Simulation summary

PBEsol run on LuRhGe (Pnma) finished: formation energy = -1.01 eV per atom
PBE run on Eu₄MnS₅ (I4, tetragonal) finished: density = 5.77 g/cm³, energy above competing phases = 61 meV/atom, cohesive energy = 4.50 eV/atom, states at Fermi level = 0.39 per eV per atom
r²SCAN run on LaRh6As4 (P-6m2) finished: density = 10.01 g/cm³, cohesive energy = 5.11 eV/atom, states at Fermi level = 0.509 per eV per atom
r²SCAN+U+rVV10 run on orthorhombic LuMnO₃ finished: net magnetic moment = 0.80 μB per atom
r²SCAN+U run on NaFeF4 (R-3) (remark: the magnetic order is undecided) finished: largest atomic moment = 4.09 μB, magnetisation = 0.00 T, lead of parallel spins over the best other order = -88 meV per magnetic atom
r²SCAN run on MoN (P6₃/mmc, hexagonal) finished: density = 9.10 g/cm³, cohesive energy = 5.67 eV/atom, states at Fermi level = 0.54 per eV per atom [measured: MoN (hexagonal): density = 9.18 g/cm³ (theoretical (full) density)]
r²SCAN run on filled skutterudite LaRu4As12 (Im-3) finished: net magnetic moment = 0.00 μB per atom
r²SCAN run on NaLiBa₂H₆ (P6̄m2, hexagonal) finished: density = 3.70 g/cm³, energy above competing phases = 27 meV/atom, cohesive energy = 2.61 eV/atom
r²SCAN+D4 run on HgIBr (Cm, monoclinic) finished: volume = 37.3 Å³ per atom
r²SCAN run on Zr₈H₉ (F4̄3m, cubic) finished: volume = 12.7 Å³ per atom
r²SCAN run on 12R-Ba₄CeMn₃O₁₂ finished: calculated band gap = 2.29 eV
G0W0 with the Wannier-Mott model (from r²SCAN) run on Rb₂PtC₂ (P3̄m1, trigonal) finished: energy of the lowest direct exciton by G0W0 and the Bethe-Salpeter equation = 1.94 eV
r²SCAN+U run on CrVF₆ (R3̄, rhombohedral) finished: formation energy = -3.12 eV per atom
r²SCAN run on InAl₃Se₆ (Pc, monoclinic) finished: volume = 26.5 Å³ per atom
r²SCAN+U run on CsFeGeO₄ (C2, monoclinic) finished: net magnetic moment = 0.00 μB per atom
PBE run on V₅CN₄ (Amm2, orthorhombic) finished: shear modulus = 227 GPa, Young's modulus = 551 GPa
r²SCAN+rVV10 run on CuGaCl₄ (P4̄2c, tetragonal) finished: density = 3.23 g/cm³, energy above competing phases = -36 meV/atom, cohesive energy = 3.22 eV/atom
r²SCAN run on V₆O₁₃ (C2/m, monoclinic) finished: density = 3.95 g/cm³, energy above competing phases = -15 meV/atom, cohesive energy = 6.01 eV/atom, states at Fermi level = 0.23 per eV per atom [measured: density = 3.92 g/cm³]
r²SCAN run on MnZnGe₂As₄ (Pmc2₁, orthorhombic) finished: volume = 22.9 Å³ per atom
r²SCAN+rVV10 run on Cs₂CdFe(CN)₆ (Fm3̄m, cubic) finished: shear modulus = 11 GPa, Young's modulus = 31 GPa
RPBE run on LuCrO₃ (Pnma, orthorhombic), compare: elements finished: volume in RPBE = 11.14 Å³ per atom, formation energy in RPBE = -2.581 eV per atom, largest moment on an atom in RPBE = 2.32 μB
PBE run on CrPS₄ (C2/m, monoclinic) finished: net magnetic moment = 0.50 μB per atom
r²SCAN+rVV10 run on ThGeO4 (I41/amd) finished: net magnetic moment = 0.00 μB per atom
r²SCAN run on Sr₅CdPb₃ (P6₃/mcm, hexagonal) finished: formation energy = -0.60 eV per atom